1. Co11Pb3Si2 (P4/mmm): DFT (LDA) mean atomic volume 12.1 Å³ per atom
2. rhombohedral Sr<sub>4</sub>IrS<sub>6</sub> (R-3c): DFT (r2SCAN) mean atomic volume 24.0 Å³ per atom
3. monoclinic ordered Cd<sub>0.2</sub>Hg<sub>0.8</sub>Se<sub>0.2</sub>S<sub>0.2</sub>Te<sub>0.6</sub> (Pm): PET-MAD-S 1.6 (machine-learned potential) mean atomic volume 32.3 Å³ per atom
4. monoclinic Cd<sub>3</sub>SnPb<sub>2</sub>As<sub>3</sub>Sb<sub>3</sub> (Cm): hybrid DFT (HSE06) mean atomic volume 32.5 Å³ per atom